GaSb (F-43m), 1/2[1-10](111) slip, shuffle-set slip, εzz = +3% (z along the slip-plane normal), with the work term for the corresponding constant stress; PBEsol on r2SCAN geometries (remark: not checked against measurements); unstable SFE with out-of-plane relaxation only 847 mJ/m²
TiO2 (P42/mnm), glide by [001] on the (010) slip plane, interplanar spacing 0.90 Å at the slip plane; LDA on r2SCAN geometries (remark: not checked against measurements; the crystal is soft or unstable, so it depends on the cell's height); unstable SFE with out-of-plane relaxation only 2045 mJ/m²
Y (P63/mmc), 1/3[-1-123](11-22) slip; r2SCAN (remark: not checked against measurements); unstable SFE with out-of-plane relaxation only 686 mJ/m²; position of the unstable stacking fault as a fraction of the slip vector (normal relaxation only) 0.71; peak restoring shear stress from the GSFE curve, normal-only relaxation 5.84 GPa
InP (P63mc), 1/3[1-100](0001) slip, glide-type plane, not shuffle; PBEsol on r2SCAN geometries (remark: not checked against measurements); unstable SFE with out-of-plane relaxation only 1101 mJ/m²; GSFE at full slip (normal relaxation only) -5.5 mJ/m²
InAs (F-43m), 1/2[1-10](111) slip, on the shuffle plane, slip plane stretched equibiaxially by 2%; LDA on r2SCAN geometries (remark: not checked against measurements); unstable SFE with out-of-plane relaxation only 823 mJ/m²
BN (F-43m), slip by 1/2[1-10] on (111), in the shuffle set, under 3% compressive strain along the plane's normal, counting the work against that constant stress; HSE06 on r2SCAN geometries (remark: not checked against measurements); γus (normal and lateral relaxation) 7843 mJ/m²
Pd (Fm-3m), slip by 1/6[11-2] on (111), under 3% compressive strain along the plane's normal, counting the work against that constant stress; PBEsol on r2SCAN geometries (remark: not checked against measurements); unstable SFE with out-of-plane relaxation only 332 mJ/m²; GSFE at full slip (normal relaxation only) 205 mJ/m²
Ge (P63/mmc), 1/3[-12-10](10-10) slip, slip between the closely spaced atomic planes, d = 1.15 Å; r2SCAN (remark: not checked against measurements); γus (normal and lateral relaxation) 1755 mJ/m²; fraction of the full slip at which the generalized stacking fault energy peaks, also relaxed laterally 0.5
GaAs (F-43m), slip by 1/6[11-2] on (111), in the glide set, under 3% compressive strain along the plane's normal, counting the work against that constant stress; HSE06 on r2SCAN geometries (remark: not checked against measurements); unstable SFE with out-of-plane relaxation only 1469 mJ/m²; GSFE at full slip (normal relaxation only) 57.3 mJ/m²
TiB2 (P6/mmm), 1/3[2-1-10](01-11) slip, interplanar spacing 1.35 Å at the slip plane; PBEsol on r2SCAN geometries (remark: not checked against measurements); unstable SFE with out-of-plane relaxation only 4951 mJ/m²
CdTe (F-43m), 1/6[11-2](111) slip, glide-set plane, 2% in-plane biaxial tension; r2SCAN (remark: not checked against measurements); unstable SFE with out-of-plane relaxation only 460 mJ/m²; position of the unstable stacking fault as a fraction of the slip vector (normal relaxation only) 0.5; peak restoring shear stress from the GSFE curve, normal-only relaxation 5.63 GPa; GSFE at full slip (normal relaxation only) 12.6 mJ/m²
BeO (P63mc), 1/3[-12-10](10-10) slip, glide-plane interlayer distance 1.55 Å, biaxially compressed by 2% parallel to the slip plane; HSE06 on r2SCAN geometries (remark: not checked against measurements); γus (normal and lateral relaxation) 2482 mJ/m²
InSb (F-43m), 1/6[11-2](111) slip, glide set, biaxially compressed by 2% parallel to the slip plane; PBEsol on r2SCAN geometries (remark: not checked against measurements); unstable SFE with out-of-plane relaxation only 935 mJ/m²; GSFE at full slip (normal relaxation only) 31.9 mJ/m²
Cu3Au (Pm-3m), 1/2[1-10](111) slip, interplanar spacing 2.16 Å at the slip plane; PBEsol on r2SCAN geometries (remark: not checked against measurements); γus (normal and lateral relaxation) 302 mJ/m²
Rh (Fm-3m), 1/6[11-2](111) slip; RPBE on r2SCAN geometries (remark: not checked against measurements); unstable SFE with out-of-plane relaxation only 436 mJ/m²; GSFE at full slip (normal relaxation only) 194 mJ/m²
MoSi2 (I4/mmm), glide by [100] on the (011) slip plane, cut at d = 1.00 Å, normal strain ε⊥ = +3% (tension positive), with the work term of the constant normal stress included; PBEsol on r2SCAN geometries (remark: not checked against measurements); unstable SFE with out-of-plane relaxation only 1605 mJ/m²
ZnS (F-43m), 1/2[1-10](111) slip, on the shuffle plane, 3% out-of-plane compression, constant-stress work term included; HSE06 on r2SCAN geometries (remark: not checked against measurements); γus (normal and lateral relaxation) 781 mJ/m²
TiN (Fm-3m), 1/2[1-10](110) slip, εzz = −3% (z ∥ plane normal), enthalpy at the corresponding fixed σzz; PBEsol on r2SCAN geometries (remark: not checked against measurements); unstable SFE with out-of-plane relaxation only 2253 mJ/m²
FeAl (Pm-3m), 1/2[1-11](110) slip; r2SCAN (remark: not checked against measurements); unstable SFE with out-of-plane relaxation only 806 mJ/m²; position of the unstable stacking fault as a fraction of the slip vector (normal relaxation only) 0.5; peak restoring shear stress from the GSFE curve, normal-only relaxation 10.90 GPa; GSFE at full slip (normal relaxation only) 107 mJ/m²
Ti2AlC (P63/mmc), 1/3[11-20](0001) slip, interplanar spacing 2.28 Å at the slip plane; PBEsol on r2SCAN geometries (remark: not checked against measurements); γus (normal and lateral relaxation) 706 mJ/m²
Ru (P63/mmc), slip by 1/3[-12-10] on (10-11); LDA on r2SCAN geometries (remark: not checked against measurements); γus (normal and lateral relaxation) 1672 mJ/m²
SiC (F-43m), slip by 1/2[1-10] on (111), in the shuffle set, with 10×10²⁰ free holes per cm³; PBEsol on r2SCAN geometries (remark: not checked against measurements); γus (normal and lateral relaxation) 3268 mJ/m²
GaN (F-43m), 1/6[11-2](111) slip, glide set, on the plane adjacent to a pre-existing intrinsic stacking fault, as in twinning; r2SCAN (remark: not checked against measurements); γ_usf above the defect-free crystal, relaxed only along the plane normal 1819 mJ/m²; position of the unstable stacking fault as a fraction of the slip vector (normal relaxation only) 0.5; peak restoring shear stress from the GSFE curve, normal-only relaxation 32.98 GPa; GSFE at full slip relative to the perfect crystal, out-of-plane relaxation only -54.7 mJ/m²
CoAl (Pm-3m), slip by 1/2[1-11] on (110); LDA on r2SCAN geometries (remark: not checked against measurements); unstable SFE with out-of-plane relaxation only 1486 mJ/m²; GSFE at full slip (normal relaxation only) 1417 mJ/m²
Ti (P63/mmc), 1/3[1-100](0001) slip; LDA on r2SCAN geometries (remark: not checked against measurements); unstable SFE with out-of-plane relaxation only 397 mJ/m²; GSFE at full slip (normal relaxation only) 334 mJ/m²
C (Fd-3m), slip by 1/2[1-10] on (111), in the shuffle set; LDA on r2SCAN geometries (remark: not checked against measurements); unstable SFE with out-of-plane relaxation only 10034 mJ/m²
V2AlC (P63/mmc), 1/3[2-1-10](01-10) slip, interplanar spacing 0.83 Å at the slip plane; PBEsol on r2SCAN geometries (remark: not checked against measurements); unstable SFE with out-of-plane relaxation only 3100 mJ/m²
TaP (I41md), glide by [010] on the (001) slip plane, interplanar spacing 1.90 Å at the slip plane; PBEsol on r2SCAN geometries (remark: not checked against measurements); unstable SFE with out-of-plane relaxation only 2480 mJ/m²
AlN (F-43m), 1/2[110](001) slip, interplanar spacing 1.09 Å at the slip plane; HSE06 on r2SCAN geometries (remark: not checked against measurements); γus (normal and lateral relaxation) 5163 mJ/m²
Sn (I41/amd), 1/2[1-11](011) slip; PBEsol on r2SCAN geometries (remark: not checked against measurements); unstable SFE with out-of-plane relaxation only 349 mJ/m²
RhAl (Pm-3m), slip by 1/2[1-11] on (110), under 2% tensile biaxial strain in the plane; RPBE on r2SCAN geometries (remark: not checked against measurements; the energy rises all the way to the end); unstable SFE with out-of-plane relaxation only 1248 mJ/m²
BeTe (F-43m), 1/2[1-10](110) slip; r2SCAN (remark: not checked against measurements); unstable SFE with out-of-plane relaxation only 1235 mJ/m²; position of the unstable stacking fault as a fraction of the slip vector (normal relaxation only) 0.5; peak restoring shear stress from the GSFE curve, normal-only relaxation 11.90 GPa